{"formula": "Mo(PF3) adsorbed on Mo/N-terminated β-Mo2N(001)", "xc": "rev-vdW-DF2", "d_min(P–Mo), adsorbate P to surface Mo [angstrom]": 2.24, "d_min(F–Mo), adsorbate F to surface Mo [angstrom]": 2.45, "intra-adsorbate Mo–P bond length [angstrom]": 3.13, "longest F-P bond length in the adsorbate [angstrom]": 1.68}